Computed values

PBEsol gives the band of the O-C stretch of CH2 bonded to C and O (mixed with the skeletal bend at CH2 bonded to C and O; rock of CH2 bonded to C and O; the lower in wavenumber of 2 such; one mode per cell) at the reacting site after the step O-HfCl3* + glycol → O-HfCl2(OCH2CH2OH)* + HCl (earlier: HfCl4 binds at O-H and loses Cl as HCl) on α-cristobalite SiO2(101) surface with 4.9 single silanol groups per nm² (1.6 nm² supercell) (remark: not checked against measurements; another conformer than in r2SCAN+rVV10; the product may have lower forms; rough, from few k-points) an IIR per cell (in-plane, x + y) of 35 km/mol. r2SCAN+rVV10 predicts that the band of the symmetric N-C stretch of CH3 bonded to N (3 modes per cell) at the reacting site after the step N-H* + Hf(NMe2)4 → N-Hf(NMe2)3* + HNMe2 on β-Si3N4(0001) with 6.0 NH2 and 6.0 NH per nm² (1.5 nm² cell) (remark: not checked against measurements; the product may have lower forms) has a per-cell infrared absorption intensity for light polarized normal to the surface of 11 km/mol. r2SCAN+rVV10 gives the band of the Mo-O stretch of O bonded to Mo (one mode per cell) at the reacting site after the step MoO2Cl2 → MoO2Cl* + Cl* on clean rutile SnO2(110) (1.3 nm² supercell) (remark: not checked against measurements; the product may have lower forms) a per-cell infrared absorption intensity for light polarized normal to the surface of 81 km/mol. r2SCAN+rVV10 gives the band of the symmetric Ge-H stretch of GeH3 bonded to Si (one mode per cell) at the reacting site after the step GeH4(g) → GeH3* + H* (at the two atoms of one dimer (bare Si and bare Si)) on clean Si(001)-2×1 (2.4 nm² cell) (remark: not checked against measurements; the product may have lower forms) a per-cell infrared absorption intensity for light polarized normal to the surface of 20 km/mol. PBEsol predicts that the band of the antisymmetric deformation of CH3 bonded to N (mixed with the antisymmetric deformation of CH3 bonded to Si; 4 modes per cell) at the reacting site before the step O-H* + O-SiMe2(NMe2)* → (O)2SiMe2* + HNMe2 (earlier: SiMe2(NMe2)2 binds at O-H and loses NMe2 as HNMe2) on hydroxylated α-Al2O3(0001), with 15.3 bridging OH per nm² (1.4 nm² cell) (remark: not checked against measurements; rough, from few k-points) has an IIR per cell (in-plane, x + y) of 40 km/mol. rev-vdW-DF2 gives the band of the bend of CH bonded to two C and Ru (mixed with the skeletal bend at CH bonded to two C and Ru; the 4th highest in wavenumber of 5 such; 11 modes per cell) at the reacting site after the step RuCp2 → C10H9Ru* + H* (RuCp2 dissociates at a C-H bond of a ring) on Ru(0001) covered by a quarter monolayer of hcp-hollow O in a (2×2) structure (1.0 nm² supercell) (remark: not checked against measurements; the product may have lower forms) a per-cell infrared absorption intensity for light polarized normal to the surface of 6.8 km/mol. PBEsol predicts that the band of the bend of GeH bonded to Ge and two Si (2 modes per cell) at the reacting site before the step O-H* + MoO2Cl2 → O-MoO2Cl* + HCl on Si0.5Ge0.5(100) with each dimer bearing OH at its Si end and H at its Ge end, on alternating sides from dimer to dimer along the row (1.2 nm² supercell) (remark: not checked against measurements; one random arrangement of the alloy) has a per-cell infrared absorption intensity for light polarized normal to the surface of 0.4 km/mol. PBEsol predicts that the band of the C-C stretch of CH bonded to two C and Ir (mixed with the bend of CH bonded to two C and Ir; the 2nd highest in wavenumber of 3 such; one mode per cell) at the reacting site after the step RuCp2 → Ru(C5H5)* + C5H5* on pristine Ir(111) (1.0 nm² supercell) (remark: not checked against measurements; the product may have lower forms) has a per-cell infrared absorption intensity for light polarized normal to the surface of 0.0 km/mol.